Simulation summary

compound	system	functional	remark	result
AlN (000-1) surface, H-covered	reaction AlCH3(g) → AlCH3* (adsorption of a growth species), top layer 75% H-covered, surface cell of 1.00 nm²	r2SCAN+rVV10	includes a rearrangement of the surface; charges from the smooth valence density	Bader charge of the adsorbed Al atom 0.92 e; Bader charge of the adsorbed C atom -0.64 e
Ge–H bond rupture in aqueous medium with F⁻ as the etching species (SiGe represented by the cluster Ge(GeH<sub>3</sub>)(SiH<sub>3</sub>)<sub>2</sub>–H)	direct mechanism with no adduct intermediate, 3 additional explicit waters, etchant concentration 1 mol/L	r2SCAN-D4/SMD//B3LYP-D4	this method missed its lab check; ωB97M-V's barriers for Ge and SiGe are far above those from measured etch rates	Gibbs energy barrier at 25 °C (largest rise from the reactants or any minimum reached first) 170.1 kJ/mol; log10 of the Eyring rate per bond in s⁻¹ (25 °C, 1 mol/L of etchant) -17.0